Calculated properties

* MgO4 (space group P2/m): r2SCAN+D3(BJ) formation energy -0.76 eV atom⁻¹